orthorhombic NiSeS [Pmn2_1] by r2SCAN+rVV10 -> calculated minimum direct band gap 0.53 eV
rhombohedral Co3Rh2Pd4 (0001) surface [R-3m] by DFT-r2SCAN -> ΔE_O* (r2SCAN) 1.46 eV
ScGaO3 [Pna21] by DFT-r2SCAN (remark: without LO-TO splitting) -> maximum zone-center phonon frequency (no LO-TO splitting) 783 cm^-1
majindeite (Mg2Mo3O8) by DFT-r2SCAN -> shear modulus 84 GPa, Young's modulus of elasticity 217 GPa
tetragonal Li2MgSiTe4 (112) surface [I-4] by r2SCAN+rVV10 -> specific surface energy 0.52 J/m^2
La4Sb3F3 [R-3m] by r2SCAN+rVV10 -> cell volume per atom 25.3 A^3/atom
orthorhombic K2(NO2)(NO3) [Pmn2_1], (120) facet by DFT-r2SCAN -> specific surface energy 0.15 J/m^2
Ti2Pt2GeSi [P-4m2] by DFT-r2SCAN -> formation energy from the elements -1.02 eV/atom